First-principles data

gas-phase dissociative electron attachment e⁻ + Si(NHSiMe3) → Si⁻ + NHSiMe3
functional: CCSD(T)//ωB97X-D3(BJ)
remark: not checked against measurements
thermochemical threshold energy at 0 K: 3.19 eV

dissociative attachment process e + YOBr → Br + YO⁻ in the gas phase
functional: r²SCAN-D4//ωB97X-D3(BJ)
remark: not checked against measurements
thermochemical threshold energy at 0 K: 3.09 eV

gas-phase EI fragmentation CF3SH + e⁻ → [CF2SH]⁺ + F + 2e⁻, parent molecule: trifluoromethanethiol
functional: PBE0-D3(BJ)//ωB97X-D3(BJ)
remark: not checked against measurements
thermochemical threshold energy at 0 K: 12.66 eV

gas-phase ion-pair formation e⁻ + ZrCp2Cl → ZrCp2⁺ + Cl⁻ + e⁻
functional: PBE0-D3(BJ)//ωB97X-D3(BJ)
remark: not checked against measurements
thermochemical threshold energy at 0 K: 6.88 eV

fragmentation of an isolated Nb(SH)2 molecule into Nb(SH)⁻ and SH upon electron attachment
functional: ωB97M-V//ωB97X-D3(BJ)
remark: not checked against measurements; a ground state's spin is unsure
thermochemical threshold energy at 0 K: 2.77 eV

gas-phase ion-pair formation e⁻ + Ir(allyl) → Ir⁻ + allyl⁺ + e⁻
functional: PBE0-D3(BJ)//ωB97X-D3(BJ)
remark: not checked against measurements; includes a large, rough spin-orbit shift
thermochemical threshold energy at 0 K: 9.78 eV

gas-phase dissociative ionization e⁻ + SnMe2I → SnMeI⁺ + CH3 + 2 e⁻
functional: PBE0-D3(BJ)//ωB97X-D3(BJ)
remark: not checked against measurements
thermochemical threshold energy at 0 K: 9.56 eV

the gas-phase dissociative ionization e⁻ + Ta(iPr)Cl4 → TaCl4⁺ + iPr + 2 e⁻
functional: PBE0-D3(BJ)//ωB97X-D3(BJ)
remark: not checked against measurements
thermochemical threshold energy at 0 K: 9.15 eV

gas-phase ion-pair formation e⁻ + GeMe4 → GeMe3⁺ + CH3⁻ + e⁻
functional: B2GP-PLYP-D3(BJ)//ωB97X-D3(BJ)
remark: not checked against measurements
thermochemical threshold energy at 0 K: 9.70 eV

the gas-phase dissociative ionization e⁻ + SiF2(NH3) → SiF2 + NH3⁺ + 2 e⁻
functional: CCSD(T)//ωB97X-D3(BJ)
remark: not checked against measurements
thermochemical threshold energy at 0 K: 10.75 eV

gas-phase dissociative ionization e⁻ + SiHMeCl → SiMeCl + H⁺ + 2 e⁻
functional: r²SCAN-D4//ωB97X-D3(BJ)
remark: not checked against measurements
thermochemical threshold energy at 0 K: 16.27 eV

gas-phase dissociative electron attachment e⁻ + tBuCOOH → (CH3)3CCO + OH⁻, parent molecule: pivalic acid
functional: B2GP-PLYP-D3(BJ)//ωB97X-D3(BJ)
remark: not checked against measurements
thermochemical threshold energy at 0 K: 2.78 eV

IrCl3 + Br⁺ + 2e⁻ channel in the electron ionization of gas-phase IrCl3Br
functional: ωB97M-V//ωB97X-D3(BJ)
remark: not checked against measurements; includes a large, rough spin-orbit shift; a ground state's spin is unsure
thermochemical threshold energy at 0 K: 13.23 eV

fragmentation of an isolated HfF2(NH3) molecule into HfF2⁻ and NH3 upon electron attachment
functional: r²SCAN-D4//ωB97X-D3(BJ)
remark: not checked against measurements; the spin-orbit correction may lower a closed shell slightly too much
thermochemical threshold energy at 0 K: 0.13 eV

the gas-phase dissociative electron attachment e⁻ + Ta(NtBu)H3 → Ta(NtBu)H2 + H⁻
functional: ωB97M-V//ωB97X-D3(BJ)
remark: not checked against measurements
thermochemical threshold energy at 0 K: 2.65 eV

gas-phase dissociative ionization e⁻ + SiEtF → SiF + C2H5⁺ + 2 e⁻
functional: PBE0-D3(BJ)//ωB97X-D3(BJ)
remark: not checked against measurements
thermochemical threshold energy at 0 K: 11.08 eV